Calculated properties

Q: What does optB88-vdW give for Nb2SnS3Se3 (P3m1, no. 156)?
A: The electronic density of states near the Fermi level (within about 0.2 eV) is 0.500 states/eV per atom.

Q: What does MS-PBEl give for PtIr2CuAl4 intermetallic (P4mm, no. 99)?
A: The electronic density of states near the Fermi level (within about 0.2 eV) is 0.284 states/eV per atom.

Q: What does N12 give for Ag2Zr2Zn intermetallic (I4/mmm, no. 139)?
A: The electronic density of states near the Fermi level (within about 0.2 eV) is 0.916 states/eV per atom.

Q: What does SCAN+rVV10 give for Ta4CN3 (Cmm2)?
A: The electronic density of states near the Fermi level (within about 0.2 eV) is 0.400 states/eV per atom.